Calculated properties

- the aqueous equilibrium [Sc(H2O)7]³⁺ + C2O4²⁻ ⇌ [Sc(C2O4)(H2O)5]⁺ + 2 H2O, ligand, in any protonation state: oxalate: ωB97M-V/C-PCM//B3LYP-D4 with no outer waters (remark: the same calculation in ωB97M-V/SMD missed its lab check) log10 of the binding constant at 25 °C 34.6
- aqueous equilibrium [Cu(CN)2(H2O)2]⁻ + CN⁻ ⇌ [Cu(CN)3]²⁻ + 2 H2O, ligand, in any protonation state: cyanide: PBE0-D3(BJ)/SMD//B3LYP-D4 with no outer waters (remark: the same calculation in ωB97M-V/SMD missed its lab check; the method's mean absolute error on like measurements is 8.8 log units) log10 of the binding constant at 25 °C 10.4
- reaction [Sr(H2O)9]²⁺ + H2PO4⁻ ⇌ [Sr(H2PO4)(H2O)7]⁺ + 2 H2O in aqueous solution, ligand, in any protonation state: phosphate: r2SCAN-D4/SMD//B3LYP-D4 with 12 explicit outer waters (remark: the same calculation in ωB97M-V/SMD missed its lab check; the method's mean absolute error on like measurements is 1.9 log units) log10 of the binding constant at 25 °C -0.8
- aqueous complexation reaction Mn(HO2)(H2O)5⁺ + HO2⁻ = Mn(HO2)2(H2O)4⁰ + H2O, ligand, in any protonation state: peroxide: PBE0-D3(BJ)/SMD//B3LYP-D4 with 12 explicit outer waters (remark: the same calculation in ωB97M-V/SMD missed its lab check; the method's mean absolute error on like measurements is 2.2 log units) log10 of the binding constant at 25 °C 0.3
- reaction [Co(H2O)6]²⁺ + H2PO4⁻ ⇌ [Co(H2PO4)(H2O)5]⁺ + H2O in aqueous solution, ligand, in any protonation state: phosphate: r2SCAN-D4/SMD//B3LYP-D4 with no outer waters (remark: the same calculation in ωB97M-V/SMD missed its lab check; the method's mean absolute error on like measurements is 8.8 log units) log10 of the binding constant at 25 °C 5.4
- aqueous equilibrium [Ni(H2O)6]²⁺ + P2O7⁴⁻ ⇌ [Ni(P2O7)(H2O)4]²⁻ + 2 H2O, ligand, in any protonation state: pyrophosphate: ωB97M-V/SMD//B3LYP-D4 with 12 explicit outer waters (remark: this method missed its lab check; the method's mean absolute error on like measurements is 1.8 log units) log10 of the binding constant at 25 °C 14.0, standard Gibbs energy of reaction at 25 °C -79.9 kJ/mol
- aqueous-phase ligand exchange [Ga(C3H2O4)(H2O)4]⁺ + C3H2O4²⁻ → [Ga(C3H2O4)2(H2O)2]⁻ + 2 H2O, ligand, in any protonation state: malonate: PBE0-D3(BJ)/SMD//B3LYP-D4 with no outer waters (remark: the same calculation in ωB97M-V/SMD missed its lab check; the method's mean absolute error on like measurements is 8.8 log units) log10 of the binding constant at 25 °C 20.3
- [Ru(H2O)6]³⁺(aq) + C2H2N3⁻(aq) ⇌ [Ru(C2H3N3)(OH)(H2O)4]²⁺(aq) + H2O, ligand, in any protonation state: 1,2,4-triazole: ωB97M-V/C-PCM//B3LYP-D4 with no outer waters (remark: the same calculation in ωB97M-V/SMD missed its lab check) log10 of the binding constant at 25 °C 39.9
- aqueous-phase ligand exchange [Zn(HO2)2(H2O)3] + HO2⁻ ⇌ [Zn(HO2)3(H2O)2]⁻ + H2O, ligand, in any protonation state: peroxide: ωB97M-V/C-PCM//B3LYP-D4 with no outer waters (remark: the same calculation in ωB97M-V/SMD missed its lab check) log10 of the binding constant at 25 °C 11.9
- aqueous equilibrium [Zr(H2O)8]⁴⁺ + Cl⁻ ⇌ [ZrCl(H2O)7]³⁺ + H2O: DLPNO-CCSD(T)/CBS//B3LYP-D4 plus ωB97M-V/SMD solvation with no outer waters (remark: the same calculation in ωB97M-V/SMD missed its lab check; the method's mean absolute error on like measurements is 9.5 log units) log10 of the binding constant at 25 °C 10.7
- aqueous equilibrium [Zr(H2O)8]⁴⁺ + F⁻ ⇌ [ZrF(H2O)7]³⁺ + H2O: r2SCAN-D4/SMD//B3LYP-D4 with 12 explicit outer waters (remark: the same calculation in ωB97M-V/SMD missed its lab check; the method's mean absolute error on like measurements is 1.9 log units) log10 of the binding constant at 25 °C 10.2
- aqueous-phase reaction [Sn(H2O)5]²⁺ + NH2OH → [Sn(NH2OH)(H2O)5]²⁺, ligand, in any protonation state: hydroxylamine: ωB97M-V/SMD//B3LYP-D4 with no outer waters (remark: this method missed its lab check; the method's mean absolute error on like measurements is 8.1 log units) log10 of the binding constant at 25 °C 3.3, standard Gibbs energy of reaction at 25 °C -19.0 kJ/mol